Formula & Symmetry & Functional & Remark & ΔE_mix vs. R-3m Co5Pd2 and R-3m Co5Ag2 [meV atom⁻¹] \\
\hline
monoclinic PdAgCo5 & No. 11 & r²SCAN+rVV10 & doubtful: it includes the strain energy of another functional's geometry & 6.152 \\